Crystal, Case, Functional, Remark, Result
P diffusion along the coincidence interface of Rh(111) with β-Si3N4(0001), "matched at 25:3 surface cells, rotated by 30°, Si3N4 strained by 2% and 2%", r²SCAN, this method missed its lab check; an idealized interface, migration energy of the P–vacancy pair on Rh sites along [-101] 1.74 eV; migration energy of the P–vacancy pair on Rh sites along [1-21] 1.74 eV; Em of the P interstitial/interstitialcy along [-101] 1.04 eV; Em of the P interstitial/interstitialcy along [1-21] 1.04 eV
grain boundary diffusion of P along the Σ5 (310)[001] symmetric tilt grain boundary in fcc Rh, -, r²SCAN, this method missed its lab check, migration energy of the P–vacancy pair on Rh sites along [001] 1.21 eV; migration energy of the P–vacancy pair on Rh sites along [1-30] 1.21 eV; Em of the P interstitial/interstitialcy along [001] 1.36 eV; Em of the P interstitial/interstitialcy along [1-30] 1.61 eV